DFT results

compound; case; theory; remark; total in-plane IR intensity per cell (both components added) [km/mol]
a-SiO₂ terminated by OH at an areal density of 4.1 nm⁻²; "band of the symmetric C-H stretch of CH3 bonded to C (mixed with the antisymmetric C-H stretch of CH2 bonded to C and N; one mode per cell) at the reacting site after the step (O)2Hf(NEtMe)2* + H2O → (O)2Hf(NEtMe)(OH)* + HNEtMe (earlier: Hf(NEtMe)4 binds at O-H and loses NEtMe as HNEtMe, then the grafted group loses NEtMe as HNEtMe to another O-H), 1.5 nm² cell"; DFT (PBEsol); "not checked against measurements; one small patch, and a learned potential made the glass; the product may have lower forms; rough, from few k-points"; 7.7